According to HSE, interstitial oxygen in low-density amorphous InGaZnO4 (4.75 g/cm³) (at a site where it rests at charge 0 as a peroxide ion, with O bonded to Ga at 1.90 Å, In at 2.28 Å, and O bonded to Zn at 2.15 Å, In at 2.25 Å, In at 2.26 Å) (remark: a learned potential made the glass; not checked against measurements, and a related check on crystals missed; a single hole may be bound too weakly; one site in one model) has an E_c − ε(0/-) of 0.72 eV and an ε(0/-) − E_v of 1.89 eV.

At the HSE06 (relaxed in HSE06) level, an O vacancy in amorphous In-Zn oxide (In:Zn = 2:1) (168-atom sample no. 8) (remark: a learned potential made the glass; not checked against measurements; the RPA puts such levels lower in energy) shows a CTL (+2/0) depth from the CBM, most stable site at each charge of -0.72 eV.

According to HSE, interstitial molecular O2 in amorphous In-Ga-Zn-O with In:Ga:Zn of 1:2:1 (adjacent to a void, where the charge 0 state is a triplet O2 molecule with no metal bound to either O) (remark: a learned potential made the glass; not checked against measurements, and a related check on crystals missed; one site in one model) has an E_c − ε(0/2-) of 0.59 eV, an E_c − ε(0/-) of 0.79 eV and an E_c − ε(-/2-) of 0.40 eV.

According to HSE, F on O's site in amorphous In-Ga-Zn oxide (In:Ga:Zn = 5:1:3) (mean over 3 sites with 2 In + 2 Zn around the replaced O) (remark: a learned potential made the glass; not checked against measurements; some sites trap no further electrons; some of its traps are shallow in r2SCAN, and may ionise in a larger cell) has an E_c − ε(+/-) of -1.26 eV.

According to HSE06 (relaxed in HSE06), interstitial O in non-crystalline In-Ga oxide of metal ratio In:Ga = 1:5 (site geometry at q = 0: peroxide, O(1)–Ga 1.97, 2.01 Å, O(2)–Ga 1.95 Å, O(2)–In 2.23 Å) (remark: a learned potential made the glass; not checked against measurements, and a related check on crystals missed; one site in one model) has an E_c − ε(0/-) of 0.55 eV, an E_c − ε(-/2-) of 1.64 eV, an ε(0/2-) − E_v of 2.14 eV, an ε(0/-) − E_v of 2.68 eV and an ε(-/2-) − E_v of 1.59 eV.

At the HSE06 (relaxed in HSE06) level, interstitial H in non-crystalline In-Zn oxide of metal ratio In:Zn = 1:5 (average of all samples) (remark: a learned potential made the glass; not checked against measurements; the RPA puts such levels lower in energy) shows an E_c − E(+1/-1) between the ground-state sites of the two charge states (q = -1: hydride only) of -0.90 eV.

According to r²SCAN, an interstitial O2 molecule in amorphous In-Ga oxide (In:Ga = 3:1) (at a site beside a void where it rests at charge 0 as a triplet O2 molecule, with O bonded to no metal, and O bonded to no metal) (remark: a learned potential made the glass; not checked against measurements, and a related check on crystals missed; one site in one model) has an E_c − ε(0/2-) of 0.09 eV, an E_c − ε(0/-) of 0.15 eV and an E_c − ε(-/2-) of 0.03 eV.

According to HISS, N_O in amorphous In-Ga-Zn-O (In:Ga:Zn = 3:2:1) (at an O site with original Ga–O bonds of 1.88 and 1.89 Å and In–O bonds of 2.25 and 2.29 Å) (remark: a learned potential made the glass; not checked against measurements, and a related check on crystals missed; one site in one model) has an E_c − ε(+/-) of 1.33 eV and an ε(+/-) − E_v of 1.99 eV.

According to DD-PBE0, interstitial H in non-crystalline In-Zn oxide of metal ratio In:Zn = 1:1 (N = 162 atoms, sample 2) (remark: a learned potential made the glass; not checked against measurements) has an E_c − E(+1/-1) between the ground-state sites of the two charge states (q = -1: hydride only) of -0.83 eV and a CTL (+1/-1) depth from the CBM, most stable site at each charge of -0.41 eV.

According to DD-PBE0, interstitial H in non-crystalline Ga2O3 (N = 180 atoms, sample 1) (remark: a learned potential made the glass; not checked against measurements) has an E_c − E(+1/-1) between the ground-state sites of the two charge states (q = -1: hydride only) of 0.28 eV and a CTL (+1/-1) depth from the CBM, most stable site at each charge of 0.38 eV.

According to DD-PBE0, an interstitial O2 molecule in a-InGaO with In:Ga = 2:1 (adjacent to a void, where the charge 0 state is a triplet O2 molecule with no metal bound to either O) (remark: a learned potential made the glass; not checked against measurements, and a related check on crystals missed; one site in one model) has an E_c − ε(0/2-) of 0.38 eV, an E_c − ε(0/-) of 0.76 eV and an E_c − ε(-/2-) of 0.01 eV.

At the HSE level, N_O in amorphous In-Ga-Zn-O (In:Ga:Zn = 2:3:1) (where the removed O had bonds to Ga (1.86 Å), Zn (2.05 Å) and In (2.10 and 2.30 Å)) (remark: a learned potential made the glass; not checked against measurements, and a related check on crystals missed; a single hole may be bound too weakly; one site in one model) shows an E_c − ε(+/0) of 0.26 eV, an E_c − ε(0/-) of 1.31 eV, an ε(+/0) − E_v of 2.26 eV and an ε(0/-) − E_v of 1.21 eV.

At the r²SCAN level, N on O's site in amorphous In-Ga-Zn oxide (In:Ga:Zn = 5:1:6) (at an O site originally bonded to Zn at 1.90 Å, Zn at 1.93 Å, In at 2.09 Å) (remark: a learned potential made the glass; not checked against measurements, and a related check on crystals missed; a single hole may be bound too weakly; one site in one model) shows an E_c − ε(+/0) of 0.71 eV, an E_c − ε(0/-) of 0.26 eV, an ε(+/0) − E_v of 0.40 eV and an ε(0/-) − E_v of 0.85 eV.

At the r²SCAN level, oxygen vacancy in amorphous gallium–zinc oxide (Ga:Zn atomic ratio 1:5) (N = 150 atoms, sample 3) (remark: a learned potential made the glass; not checked against measurements; the RPA puts such levels lower in energy) shows a CTL (+2/0) depth from the CBM, most stable site at each charge of 0.02 eV.

According to rev-vdW-DF2, Co on N's site in free-standing monolayer h-BN (remark: the conduction band edge is a weakly bound state; such values missed their lab check) has an E_c − ε(+/0) of 4.39 eV and an E_c − ε(0/-) of 0.35 eV.

According to r²SCAN, an O vacancy in amorphous In-Zn oxide (In:Zn = 5:1) (174-atom sample no. 4) (remark: a learned potential made the glass; not checked against measurements; the RPA puts such levels lower in energy) has a CTL (+2/0) depth from the CBM, most stable site at each charge of -0.80 eV.

According to r²SCAN, interstitial H in non-crystalline Ga-Zn oxide of metal ratio Ga:Zn = 1:2 (N = 156 atoms, sample 3) (remark: a learned potential made the glass; not checked against measurements; the RPA puts such levels lower in energy) has an E_c − E(+1/-1) between the ground-state sites of the two charge states (q = -1: hydride only) of -0.69 eV and a CTL (+1/-1) depth from the CBM, most stable site at each charge of -0.69 eV.

According to HISS, F on O's site in amorphous In-Ga oxide (In:Ga = 1:1) (at an O site originally bonded to Ga at 1.83 Å, In at 2.11 Å, In at 2.16 Å) (remark: a learned potential made the glass; not checked against measurements; one site in one model; includes a lasting rearrangement of the glass) has an E_c − ε(+/-) of -0.19 eV.

According to r²SCAN, interstitial O in non-crystalline In-Zn oxide of metal ratio In:Zn = 1:2 (at a site where it rests at charge 0 as a peroxide ion, with O bonded to Zn at 2.00 Å, Zn at 2.07 Å, In at 2.24 Å, and O bonded to In at 2.19 Å, In at 2.51 Å) (remark: a learned potential made the glass; not checked against measurements, and a related check on crystals missed; a single hole may be bound too weakly; one site in one model; a lower form of another sort isn't counted; the holes would rather be in the valence band) has an E_c − ε(-/2-) of 1.11 eV and an ε(-/2-) − E_v of -0.07 eV.

According to HSE06 (relaxed in HSE06), O_i defect in amorphous In-Ga-Zn oxide, cation ratio In:Ga:Zn = 1:4:1 (at a site where it rests at charge 0 as a peroxide ion, with O bonded to Ga at 1.89 Å, In at 2.11 Å, and O bonded to Ga at 1.94 Å, Zn at 2.10 Å) (remark: a learned potential made the glass; not checked against measurements, and a related check on crystals missed; the RPA puts such levels lower in energy; one site in one model) has an E_c − ε(0/2-) of 1.34 eV.

According to HSE06 (relaxed in HSE06), H_i defect in amorphous In-Ga-Zn oxide, cation ratio In:Ga:Zn = 10:1:1 (N = 177 atoms, sample 5) (remark: a learned potential made the glass; not checked against measurements; the RPA puts such levels lower in energy) has an E_c − E(+1/-1) between the ground-state sites of the two charge states (q = -1: hydride only) of -1.36 eV and a CTL (+1/-1) depth from the CBM, most stable site at each charge of -1.00 eV.

At the DD-PBE0 level, N_O in amorphous In-Ga-Zn-O (In:Ga:Zn = 3:1:2) (O site, originally CN = 3 with r(O–In) = 2.07, 2.13, 2.15 Å) (remark: a learned potential made the glass; not checked against measurements, and a related check on crystals missed; a single hole may be bound too weakly; one site in one model; includes a lasting rearrangement of the glass) shows an E_c − ε(+/0) of 0.93 eV and an ε(+/0) − E_v of 2.17 eV.

At the DD-PBE0 level, Cl_O in amorphous In-Ga-Zn-O (In:Ga:Zn = 1:1:4) (O site, first coordination shell in the undefected structure: 2 Zn (1.91, 1.92 Å) + 1 In (2.08 Å)) (remark: a learned potential made the glass; not checked against measurements; one site in one model; includes a lasting rearrangement of the glass) shows an E_c − ε(+/-) of -0.26 eV.

At the HSE level, self-trapped holes (a peroxide at charge +2) in amorphous In-Ga-Zn oxide (In:Ga:Zn = 3:1:1) (mean over sites at the top of the valence band) (remark: a learned potential made the glass; not checked against measurements, and a related check on crystals missed) shows an E_c − ε(2+/0) of 1.36 eV and an ε(2+/0) − E_v of 0.86 eV.

According to HISS, O_i defect in amorphous In-Ga-Zn oxide, cation ratio In:Ga:Zn = 4:1:1 (where, in charge state 0, a peroxide bond joins an O lying 2.12 and 2.29 Å from two In atoms to an O lying 2.07 Å from Ga and 2.17 and 2.49 Å from two In atoms) (remark: a learned potential made the glass; not checked against measurements, and a related check on crystals missed; a single hole may be bound too weakly; one site in one model; includes a lasting rearrangement of the glass) has an E_c − ε(-/2-) of 1.71 eV and an ε(-/2-) − E_v of 1.39 eV.

At the r²SCAN level, N_O in amorphous In-Ga-Zn-O (In:Ga:Zn = 1:1:2) (O site, first coordination shell in the undefected structure: 2 Ga (1.84, 1.88 Å) + 1 Zn (1.97 Å)) (remark: a learned potential made the glass; not checked against measurements, and a related check on crystals missed; the RPA puts such levels lower in energy; one site in one model; includes a lasting rearrangement of the glass) shows an E_c − ε(+/-) of 0.30 eV.

At the HISS level, interstitial O in amorphous Ga-Zn oxide (Ga:Zn = 5:1) (at a site where it rests at charge 0 as a peroxide ion, with O bonded to Zn at 2.05 Å, Ga at 2.11 Å, Ga at 2.34 Å, and O bonded to Ga at 1.83 Å) (remark: a learned potential made the glass; not checked against measurements, and a related check on crystals missed; a single hole may be bound too weakly; one site in one model) shows an E_c − ε(0/-) of 1.63 eV, an E_c − ε(-/2-) of 2.43 eV, an ε(0/-) − E_v of 2.81 eV and an ε(-/2-) − E_v of 2.02 eV.

According to DD-PBE0, N_O in amorphous In-Ga-Zn-O (In:Ga:Zn = 2:2:1) (oxygen position formerly bound to one gallium (1.86 Å) and two indium atoms (2.09, 2.23 Å)) (remark: a learned potential made the glass; not checked against measurements, and a related check on crystals missed; one site in one model; includes a lasting rearrangement of the glass) has an E_c − ε(+/-) of 1.36 eV and an ε(+/-) − E_v of 2.35 eV.

At the HSE06 (relaxed in HSE06) level, oxygen vacancy in amorphous gallium–zinc oxide (Ga:Zn atomic ratio 2:1) (N = 168 atoms, sample 7) (remark: a learned potential made the glass; not checked against measurements; the RPA puts such levels lower in energy; corrected for the glass's own relaxation) shows a CTL (+2/0) depth from the CBM, most stable site at each charge of 0.03 eV.

According to HSE, interstitial H in amorphous Ga-Zn oxide (Ga:Zn = 1:1) (162-atom sample no. 3) (remark: a learned potential made the glass; not checked against measurements; the RPA puts such levels lower in energy) has an E_c − E(+1/-1) between the ground-state sites of the two charge states (q = -1: hydride only) of -0.07 eV and a CTL (+1/-1) depth from the CBM, most stable site at each charge of -0.07 eV.

At the HSE level, N on O's site in amorphous In-Ga-Zn oxide (In:Ga:Zn = 1:3:2) (at an O site originally bonded to Ga at 1.79 Å, Zn at 1.94 Å, Zn at 2.10 Å, In at 2.41 Å) (remark: a learned potential made the glass; not checked against measurements, and a related check on crystals missed; a single hole may be bound too weakly; one site in one model; includes a lasting rearrangement of the glass) shows an E_c − ε(+/0) of 0.80 eV and an ε(+/0) − E_v of 2.01 eV.